DFT results

Calculations on a full inhibitor layer of acetylacetone (enol) (bound by Hacac → C5H7O2* + H*, opening a bond of the surface) on amorphous SiO2 with 4.1 OH per nm² (1.45 nm² cell, 0.7 molecules per nm²) with r2SCAN+rVV10 (remark: one more molecule would fit; one patch of a glass that a learned potential made; the slab has a lower form; this layer may not form) yield a HOMO level of the slab relative to vacuum of -6.71 eV and a vacuum-referenced conduction band minimum (CBM) of the slab of -2.77 eV. Calculations on the fourth transition state in the aqueous cleavage of the Zr-O bond of Zr(OH)2F-OZr(OH)3 (a cluster model of ZrO2) by HF with H3O⁺ (3 further explicit waters, etchant at 1 mol/L, its parts already together, a path on which the metal first binds the new group; at this point: Zr-O breaks) with B3LYP-D4/C-PCM yield a length of the Zr–O bond to the leaving group of 3.098 angstrom and an imag. freq. (abs. value) of 113 cm-1. Calculations on an H atom (of a hydroxyl; nearest O at 0.973 and 1.98 Å; its O has Ga at 1.91 Å (which has 4 O), In at 2.24 Å (5 O), Zn at 2.33 Å (5 O)) at interstitial H (charge -1; as a hydroxyl; nearest metals Ga at 2.5 Å, Zn at 2.6 Å, Ga at 2.6 Å, In at 2.8 Å and Ga at 3.0 Å) in amorphous phase of InGaZnO4 (270 K/ps quench) with LAK on r2SCAN geometries (remark: such values missed their lab check, which had only other elements; a learned potential made the glass; metals trap two of the electrons, and in HSE06 such forms are almost never as stable as charge +1; includes a lasting rearrangement of the glass) yield a quadrupolar coupling C_Q(²H) of 0.266 MHz and an asymmetry η_Q of the quadrupole coupling tensor of 0.04. With G0W0@r2SCAN + r2SCAN relaxation energies, we obtain for hafnium-site molybdenum (MoHf) in baddeleyite-type HfO2 (remark: less sure for a partly filled d or f shell; the host's gap may be too narrow; not converged with the cell's size; not checked against measurements) a trap level E_t − E_v (2+/+) of 2.06 eV. Calculations on a complex of a hydrogen interstitial defect and a substitutional silver dopant (H(i)–Ag(Si)) in Si (spin-1/2 center with charge -1, near-Cs symmetry) with r2SCAN on HSE06 geometries (remark: not fully relaxed) yield a N↑ − N↓ summed over all Ag atoms of 0.15 electrons, a N↑ − N↓ summed over all H atoms of 0.02 electrons and a N↑ − N↓ summed over all Si atoms of 0.83 electrons. Calculations on wurtzite ZnO alloyed with Cd at 25% of the cation sites ((0001) growth plane, -2% biaxial strain, disorder represented by a single quasi-random Zn36Cd12O48 supercell) with r2SCAN+rVV10 yield an average Z*_Born(Zn) for directions perpendicular to c of 2.11 e, a mean Born effective charge of zinc parallel to the c axis of 2.21 e, an average Z*_Born(Cd) for directions perpendicular to c of 2.20 e, a mean Born effective charge of cadmium parallel to the c axis of 2.32 e, an average Z*_Born(O) for directions perpendicular to c of -2.13 e and a mean Born effective charge of oxygen parallel to the c axis of -2.24 e. With r2SCAN+rVV10//rev-vdW-DF2, we obtain for the loss of one N atom from adsorbed MoN(CO)2 to the Mo(110) surface, leaving Mo(CO)2* and N* (remark: this method puts whole depositions too far uphill) a ΔE_r (each adsorbed species calculated separately) of 0.16 eV. Calculations on the reaction Hf(NMe2)4 → C8H23HfN4* + H* (by C-H scission; Hf(NMe2)4 = tetrakis(dimethylamido)hafnium) at a full inhibitor layer of diethyl sulfide (bound by Et2S → C2H5S* + C2H5*; 2.5 per nm²), less one molecule per cell, on Ru(0001) (clean surface) (surface cell area 1.57 nm², p = 10 Pa) with transition-state theory on r2SCAN+rVV10 (remark: not checked against measurements; assumes that the H is carried off; no path to this product was searched; the inhibitors move aside, over an unknown barrier; with estimated vibrations) yield a log10 of the site-normalized net reaction rate in s⁻¹ at 150 °C, with competing channels neglected of 0.7, a log10 of the site-normalized net reaction rate in s⁻¹ at 250 °C, with competing channels neglected of -0.7 and a log10 of the site-normalized net reaction rate in s⁻¹ at 350 °C, with competing channels neglected of -1.6. Calculations on the etch step *Ga + *OH + HF(g) → *Ga-F + H2O(g) (HF turning OH into H2O) on hydroxylated β-Ga2O3(010), with 5.8 terminal OH and 5.8 bridging OH per nm² (1.37 nm² surface cell) with r2SCAN+rVV10 yield a Ga-F distance at the transition state (a bond that the reaction forms) of 2.40 Å, a O-H distance at the transition state (a bond that the reaction forms) of 1.32 Å, a scissile F–H bond length in the transition structure of 1.08 angstrom and a scissile O–Ga bond length in the transition structure of 1.91 angstrom. Calculations on Si(nPr)(OMe)3 adsorbed on hydroxylated monoclinic ZrO2(-111), with 4.5 bridging OH per nm² (0.75 intact molecules per nm²) with HSE06-D3//r2SCAN+rVV10 (remark: not checked against measurements; a bond of the surface opens) yield an E_ads (negative for stable adsorption) of -2.39 eV. With harmonic transition-state theory on RPBE//rev-vdW-DF2, we obtain for the reaction Rh(MeCp)* → Rh* + (MeCp)* on Rh(211) a log₁₀ of the forward rate constant k_f (s⁻¹) at 200 °C of 6.0, a log₁₀ of the forward rate constant k_f (s⁻¹) at 300 °C of 7.2, a log₁₀ of the forward rate constant k_f (s⁻¹) at 400 °C of 7.9 and a log10 of the reverse reaction rate per site in s⁻¹ at unit coverages and 300 °C of 8.1. With DFT-HSE06, we obtain for carbon-site boron (BC) in 3C-SiC (most stable geometry for each charge state) (remark: it may have changed its form; not checked against measurements) a thermodynamic transition level (0/-1) relative to the valence band maximum, uniaxial stress along [110] giving -1% strain, energetically preferred orientation of 0.692 eV. Calculations on β-LiPb in Pm-3m with RPBE + Boltzmann transport (remark: the same calculation in r2SCAN missed its lab check; the phonons aren't converged; the lattice has imaginary phonons at 295 K in one or more functionals) yield an intrinsic (phonon-limited) resistivity ρ at 295 K of 15.3 μΩ-cm, an intrinsic (phonon-limited) resistivity ρ at 373 K of 19.3 μΩ-cm and an intrinsic (phonon-limited) resistivity ρ at 673 K of 34.6 μΩ-cm. With r2SCAN+rVV10, we obtain for the etch step (*N)2(*NH)GeF + HF(g) → (*N)2GeF2···*NH2 (HF adding across the Ge-N back bond (to *NH); Ge in place of the reacting Si atom) on β-Si3N4(0001) with 6.0 NH2 and 6.0 NH per nm² (1.50 nm² cell) a zero-point energy term ΔZPE in the reaction barrier from the adsorbed state of 0.03 eV, a zero-point vibrational energy (ZPVE) contribution to the transition state energy relative to isolated reactants of 0.09 eV, a vibrational zero-point correction to ΔE_ads of the unreacted molecule of 0.06 eV and a zero-point energy correction to the reaction energy relative to the separated reactants of 0.14 eV. With r2SCAN+rVV10//rev-vdW-DF2, we obtain for Cl(ads) on WSi2(112) (tetragonal, Si termination, Si precoverage 14.5 nm⁻²) (surface cell area 1.24 nm²) (remark: the same calculation in rev-vdW-DF2 missed its lab check on clean surfaces; the surface itself rearranges; the search may have missed a lower arrangement of the layer) an adsorption energy (negative values indicate binding) of -3.91 eV and a change in adsorption energy relative to the clean surface (positive = weaker binding) of 0.02 eV. With DFT-r2SCAN, we obtain for an O atom (bonded to 4 In; 3.08 Å from the defect) at an O vacancy (charge +2; the missing O was bonded to 3 In; nearest metals In at 2.2 Å, In at 2.4 Å, In at 2.6 Å, In at 3.2 Å and Zn at 3.3 Å) in a-In-Zn-O (cation ratio In:Zn = 2:1) (remark: such values missed their lab check; a learned potential made the glass) an electric quadrupole coupling constant C_Q of the O-17 nucleus of -2.69 MHz and an asymmetry η_Q of the quadrupole coupling tensor of 0.51.